r²SCAN+rVV10 with HSE06 band edges run on Pd(111) on a Ta2O5(110) substrate finished: Schottky barrier to the conduction band = 2.37 eV
r²SCAN with HSE06 band edges run on ZrGa2/diamond(110) interface (remark: this method failed its lab check) finished: Schottky barrier to the conduction band = 4.42 eV, Schottky barrier to the valence band = 0.88 eV
r²SCAN with HSE06 band edges run on NiAs2/ZnO(10-10) interface (remark: this method failed its lab check) finished: Schottky barrier to the conduction band = 0.53 eV, Schottky barrier to the valence band = 1.97 eV
r²SCAN+rVV10 with HSE06 band edges run on AgMg(110) on an YF3(111) substrate finished: Schottky barrier to the conduction band = 3.14 eV
r²SCAN+rVV10 with HSE06 band edges run on P63/mmc RhTe(10-10) on Ia-3 La2O3(110) (remark: this method failed a lab check: a barrier's change between two metals on one substrate) finished: Schottky barrier to the conduction band = 2.90 eV, Schottky barrier to the valence band = 2.02 eV
r²SCAN with HSE06 band edges run on Nb3Rh/diamond(001) interface (remark: this method failed its lab check) finished: Schottky barrier to the conduction band = 3.78 eV, Schottky barrier to the valence band = 1.52 eV
r²SCAN with HSE06 band edges run on Lu/4H-SiC(0001) interface (remark: this method failed its lab check) finished: Schottky barrier to the conduction band = 1.34 eV, Schottky barrier to the valence band = 1.80 eV
r²SCAN+rVV10 with HSE06 band edges run on TaP(103) deposited on monoclinic Al2O3(100) (remark: this method failed a lab check: a barrier's change between two metals on one substrate) finished: Schottky barrier to the conduction band = 3.43 eV, Schottky barrier to the valence band = 3.21 eV
r²SCAN+rVV10 with HSE06 band edges run on Pt(001) on MgTiO3(0001) (ilmenite structure) finished: Schottky barrier to the conduction band = 2.86 eV
r²SCAN with HSE06 band edges run on BaSi/GaN(10-10) interface (remark: this method failed its lab check) finished: Schottky barrier to the conduction band = 1.00 eV, Schottky barrier to the valence band = 2.16 eV
r²SCAN+rVV10 with HSE06 band edges run on TiN(100) deposited on As2Te3(001) (remark: this method failed a lab check: a barrier's change between two metals on one substrate) finished: Schottky barrier to the conduction band = 0.41 eV, Schottky barrier to the valence band = 0.25 eV
r²SCAN with HSE06 band edges run on FeCo2Si/GaN(000-1) interface (remark: this method failed its lab check) finished: Schottky barrier to the conduction band = 0.59 eV, Schottky barrier to the valence band = 2.57 eV
r²SCAN+rVV10 with HSE06 band edges run on TiO(20-1) deposited on ZnTe(110) (remark: this method failed a lab check: a barrier's change between two metals on one substrate) finished: Schottky barrier to the conduction band = 0.58 eV, Schottky barrier to the valence band = 1.45 eV
r²SCAN with HSE06 band edges run on CoSi/Si(110) interface, with interfacial Cl (remark: this method failed its lab check) finished: Schottky barrier to the conduction band = 0.48 eV, Schottky barrier to the valence band = 0.64 eV
r²SCAN with HSE06 band edges run on LaZn4 on 3C-SiC(001) (remark: this method failed its lab check) finished: Schottky barrier to the conduction band = 0.57 eV, Schottky barrier to the valence band = 1.65 eV
r²SCAN+rVV10 with HSE06 band edges run on Co2MnSi(111) deposited on Er2O2Se(0001) (remark: this method failed a lab check: a barrier's change between two metals on one substrate; 4f levels left out) finished: Schottky barrier to the conduction band = 1.16 eV, Schottky barrier to the valence band = 1.82 eV